Cu3Au-type InPt3 by HSE => DOS near EF (about ±0.2 eV) 0.573 states/eV per atom, average Fermi velocity 5.003 10⁵ m/s
Sr2Mg2PdPtSi4 [C222], +2.25% biaxial strain in the (100) plane, other dimensions held by PET-OMat-S (machine-learned potential) => min. optical phonon freq. at Γ (imag. as negative) 69.19 1/cm
Zn2Pd3CdMg2 [#71] by HISS => V/N 15.8 Å3/atom
gallium nitride (GaN), [11-20], [1-100] shear strain component = +6.75% by r²SCAN => strain energy Es 18.61 meV/atom, shear stress τ 7.759 GPa
ZnSiO3 [P-1] by HSE => calculated minimum direct energy gap 5.117 eV, isotropic shear modulus μ (Hill approximation) 31.41 GPa, Young's modulus (Voigt–Reuss–Hill average) 83.23 GPa, polycrystalline Poisson's ratio ν (Hill average) 0.325, longitudinal wave velocity of the polycrystalline aggregate 5.705 km s⁻¹, shear sound speed (polycrystalline) 2.905 km s⁻¹
AlAuS2 [#15] by rev-vdW-DF2 => directional harmonic mean hole mass ⟨1/mh*⟩⁻¹ 0.445 mₑ
Bi4Pb2CdBe [#82] by r²SCAN => DOS near EF (about ±0.2 eV) 0.192 states/eV per atom
GaIn2Ag3O6 [#12] by r²SCAN => lattice parameter a 5.510 angstrom, b-axis lattice constant 9.551 angstrom, length of lattice vector c 6.539 angstrom, calculated density 7.231 g/cm³, mean nearest-neighbor separation 2.056 angstrom, β (conventional cell) 106.4 deg
LaCaNS [#160] by mBJ => electron band mass 0.77 mₑ
AuBiOSe [Cmme] by GGA-PBEsol => bulk modulus 87 GPa
Si3CGe2 [I-4m2], -3.6% uniaxial strain along [110] by GGA-PBEsol => min. optical phonon freq. at Γ (imag. as negative) 77.31 1/cm
Au2SiSb [#166] by MS-B86bl => V/N 19.8 Å3/atom
Zn2HgCdMg2Te6 [#3], (001) in-plane biaxial strain of +2.4% by r²SCAN => V/N 29.9 Å3/atom
beryllium oxide (BeO) [#176], under 3 GPa by r²SCAN => lattice parameter a 6.359 angstrom, length of lattice vector c 2.736 angstrom, calculated density 2.600 g/cm³, mean nearest-neighbor separation 1.568 angstrom, minimum first-shell distance around O 1.568 angstrom, longest O–X distance (X = first-shell neighbor) 1.731 angstrom; vs experiment: BeO (bromellite, P63mc) at ambient pressure: density = 3.02 g/cm³
calcium hafnate (CaHfO3) [#161] by HSE => V/N 13.0 Å3/atom
GaSbSeTe2 [#12] by BEEF-vdW => formation enthalpy -0.26 eV per atom
InVZr2 [#123] by r²SCAN => V/N 20.2 Å3/atom
AlCoPt2 [#123] by GGA-PBEsol => bulk modulus 225 GPa
AgKRbAs [#11] by r²SCAN => V/N 31.4 Å3/atom
α-HfBaP2O8 by GW (G₀W₀@HSE06) => calculated minimum direct energy gap 8.219 eV
C3Ge2Si [#156] by r²SCAN => formation enthalpy 0.10 eV per atom
InGa2Al3Sb6 [P3m1], -1% biaxial strain in the (11-20) plane by PET-MAD-S 1.6+D3(BJ) (machine-learned potential) => V/N 29.3 Å3/atom
ordered Zn0.5Hg0.5TiO3 [#146] by MACE-MPA-0 (machine-learned potential) => bulk modulus 147 GPa
Sr2AuSi [Amm2] by r²SCAN => electron-phonon coupling constant λ 0.304, electron MFP at 300 K 6.861 nm